## monoclinic Bi2Cu(SeO3)4 in #14
r2SCAN results
net magnetic moment: 0.00 μB per atom

## tetragonal AlV2O4 in #141
r2SCAN+U results
net magnetic moment: 0.00 μB per atom